First-principles data

Crystal	Space group	Method	Result
RhCo	R-3m, no. 166	PBEsol	net magnetization 1.09 μ_B/atom
InBiF4	Cmmm, no. 65	PBEsol	Hill shear modulus 7.15 GPa; VRH Young's modulus 19.87 GPa